a mean-field microkinetic model on r2SCAN+rVV10//rev-vdW-DF2 (worse than guessing on published processes) run on thermal ALD of rhodium films on Rh(111) from RhCl3, with (CH3)2NNH2 as the second reactant, doses: 10 Pa for 2 s then 100 Pa for 10 s, with 5 s purges (remark: this model missed its lab check; the slab's lower magnetic state isn't used; unlimited, CVD-like growth from an endless supply of gas, with solid C favoured) finished: net growth per cycle (GPC) of Rh at 400 °C = 3.2 atoms/nm²